Calculated properties

Ti2Si3C5 [P3m1], -0.5% uniaxial strain along [0001]
functional: DFT-LDA
remark: doubtful
me*: 0.90 m₀

AlInPAs [R3m], +2% biaxial strain in the (0001) plane
functional: PET-OMat-S (machine-learned potential)
lowest optical phonon frequency at Γ (imaginary shown as negative): 65.92 cm-1